First-principles data

According to PBEsol, SnSi5 (P21/m) has a bulk modulus of 82 GPa. At the r2SCAN level, neutral N_i in molybdenum mononitride (P3m1) (36-atom cell, Mo-rich) (remark: doubtful: it includes the strain energy of another functional's geometry) shows a formation energy of 4.4 eV. At the r2SCAN level, the (11-20) surface of NiTeSe (P3m1) (5.6 Å film) shows a density of states within about 0.2 eV of the Fermi level of 0.633 states/eV per atom. According to PBE, a (11-20)-oriented CuPt-ordered In2PAs surface (4.2 Å film) has an electron affinity of 3.6 eV. At the PBEsol level, LiAgCo2O4 (C2/m) shows a shortest distance between two atoms of 1.900 Å. According to PBEsol, filled skutterudite LaFe4Sb12 has a lattice constant a of 9.053 Å. In the lab, LaFe4Sb12 (Im-3) shows a = 9.139 Å (filled skutterudite). According to PBEsol, K2Sn2CTe (P3m1) has a lowest optical phonon at the zone centre (negative if imaginary) of 30.33 cm⁻¹. At the LDA level, a sheet of WSeTe (P63mc) (2 layers) shows a calculated smallest direct gap of 0.863 eV. According to PBEsol, a (0 0 1)-oriented rock-salt lead telluride surface (Fm-3m) (6.6 Å film) has a calculated smallest direct gap of 1.032 eV. Experiment gives bulk PbTe (rocksalt, Fm-3m) a smallest direct gap of 0.32 eV (300 K). At the r2SCAN level, a (1 1 0)-oriented InAlGaAs3 surface (C2221) (5.5 Å film) shows an ionization potential of 4.3 eV. At the LDA level, Mg5Zn2Se7 (Immm) (remark: doubtful: the gap is so narrow that the bands may be crossed or inverted) shows a calculated band gap of 0.1 eV. According to BLYP, a (1 1 0)-oriented MnPtSb surface (F-43m) (6.6 Å film) has a work function of 4.1 eV. At the PBE+D3(BJ) level, Mg3CdO4 (Pm-3m) (remark: doubtful: it includes the strain energy of another functional's geometry) shows a formation energy of -2.3 eV/atom. According to PBEsol0, a two-dimensional structure of AlGa2N3 (Fmm2) (1 layer) has an ionization potential of 6.5 eV. According to r2SCAN+D4, 3R-gallium selenide has a formation energy of -0.7 eV/atom. Experiment gives GaSe (phase not stated) a formation enthalpy of -38 kcal/mol (298 K). At the LDA level, WMo2Si6 (C222) shows a calculated gap between filled and empty levels of 0.000 eV. At the PBE level, B substituting for C in TaSiC2 (P-4m2) (1 in 16) shows a substitution energy of 0.5 eV. According to LDA, Sn_As in Y2AsBr3 (P4/mmm) (1 in 4) has a density of states within about 0.4 eV of the Fermi level of 0.195 states/eV per atom. According to HSE06, a two-dimensional structure of Ge3H (with F for the outermost H) has an electron affinity of 6.7 eV. At the PBE level, a (0 1 0)-oriented TaNb surface (Cmmm) (9.3 Å film) shows a density of states within about 0.2 eV of the Fermi level of 1.291 states/eV per atom. According to PBEsol, N substituting for O (site 3 of 4) in LiScBi2O7 (C2) (14.3% N) has a net spin moment of the cell of 1 μB and a largest spin moment on one atom of 1.034 μB. According to r2SCAN+rVV10, I_S (next to 1 Mo and 2 W) in TaWMo2S8 (Pmm2) (1 in 16) has a substitution energy of 1.6 eV. At the LDA level, a two-dimensional structure of MoPI (P63mc) (1 layer) (remark: doubtful) shows a work function of 5.0 eV. At the PBE level, a (1 0 0)-oriented GaAlWO6 surface (P-421m) (4.6 Å film) shows an electron affinity of 5.2 eV.